First-principles data

O interstitial near the amorphous HfO2/amorphous In3GaZn2O8 interface, located 4.3 Å from interface 2 within a-In3GaZn2O8, at q = +2 bonded to 1 In + 2 O, at q = -2 bonded to 3 In + 1 Zn by HISS (remark: one site in one model; shallow levels aren't counted; includes a wider rearrangement of the stack; its depth differs with its charge) -> energetically favored charge state with the Fermi level at the top of the valence band of amorphous In3GaZn2O8 2 e, stable charge state at the CBM of amorphous In3GaZn2O8 -2 e